DFT results

- trigonal Ge2BiInS5 [P3m1, #156]: rVV10 formation energy -0.47 eV/atom
- trigonal CoNi3Si2 [P-3m1, #164]: SCAN (remark: doubtful: it includes the strain energy of another functional's geometry) formation energy -0.46 eV/atom
- CuAgCl2 [P4/mmm]: PBE formation energy -0.29 eV/atom
- HfZrTiN3 [Imm2]: PET-OMat-S (machine-learned potential) formation energy -1.78 eV/atom
- tetragonal MnCuInAl [P4mm, #99]: LDA (remark: doubtful: it includes the strain energy of another functional's geometry) formation energy 0.05 eV/atom
- PbMg2Se3 [P-3m1]: SCAN (remark: doubtful: it includes the strain energy of another functional's geometry) formation energy -1.10 eV/atom
- orthorhombic Si3GePd2 [F222, #22]: PBE formation energy -0.01 eV/atom
- ZrTi2VO8 [Cm]: r2SCAN formation energy -3.25 eV/atom
- tetragonal HfPb4Ge5 [I-4, #82]: LAK formation energy 0.27 eV/atom
- In2PSb [P3m1]: SCAN (remark: doubtful: it includes the strain energy of another functional's geometry) formation energy -0.18 eV/atom
- wurtzite AlN [P63mc]: vdW-DF-cx formation energy -1.57 eV/atom; vs experiment: formation enthalpy -75 kcal/mol (298 K)
- tetragonal Bi2FeAlO6 [P4/mmm, #123]: PBEsol (remark: doubtful: it includes the strain energy of another functional's geometry) formation energy -1.65 eV/atom
- Fe2STe, 2D slab: PBEsol (remark: doubtful: a missing or small moment may come from starting with too little spin, or none) formation energy -0.28 eV/atom
- Al4Ga3P5As2 [R3m]: PET-OMat-S (machine-learned potential) formation energy -0.51 eV/atom
- defect stannite ZnIn2Se4: r2SCAN+D3(BJ) (remark: doubtful: it includes the strain energy of another functional's geometry) formation energy -0.73 eV/atom
- trigonal TiTa5C6 [P-3m1, #164]: PBE (remark: doubtful: it includes the strain energy of another functional's geometry) formation energy -0.75 eV/atom
- monoclinic Mn2AlAs [P21, #4]: PBE formation energy -0.21 eV/atom
- CuSbSe2 [R3m]: AM05 (remark: doubtful: it includes the strain energy of another functional's geometry) formation energy 0.02 eV/atom; vs experiment: CuSbSe2 (Pnma): formation enthalpy -98.5 kJ/mol (298 K, EMF)
- monoclinic Ag4FeSbO6 [C2/c, #15]: PBE+U formation energy -1.08 eV/atom
- tetragonal Ir3Ni2Si10 [I4/mmm, #139]: PBE formation energy -0.46 eV/atom
- cubic Cs2AgInCl6: PBEsol formation energy -1.45 eV/atom
- rhombohedral VNbCB [R3m, #160]: PBE formation energy -0.49 eV/atom
- hexagonal CoNiSSe [P-6m2, #187]: MACE-MPA-0 (machine-learned potential) formation energy -0.22 eV/atom
- rhombohedral Hf2Zr3O10 [R-3m, #166]: PBEsol formation energy -3.56 eV/atom
- hexagonal BaVS3 [P63/mmc, #194]: r2SCAN+D3(BJ)-ATM (remark: doubtful: it includes the strain energy of another functional's geometry) formation energy -1.71 eV/atom
- trigonal SnHg2Se2Te [P3m1, #156]: rev-vdW-DF2 formation energy -0.19 eV/atom
- hexagonal ScTi6Nb [P-6m2, #187]: PBEsol formation energy 0.06 eV/atom
- In2Ga2P3As [Pmm2]: WC formation energy -0.26 eV/atom
- trigonal Y3Sc2InN6 [P3m1, #156]: PET-OMat-S (machine-learned potential) formation energy -1.47 eV/atom
- orthorhombic Y3Sc5N8 [Cmm2, #35]: PBE (remark: doubtful: it includes the strain energy of another functional's geometry) formation energy -1.78 eV/atom
- IrPt7Si8 [Pm]: PBE formation energy -0.69 eV/atom
- tetragonal TiVFe2 [P4/mmm, #123]: PBE (remark: doubtful: it includes the strain energy of another functional's geometry) formation energy -0.24 eV/atom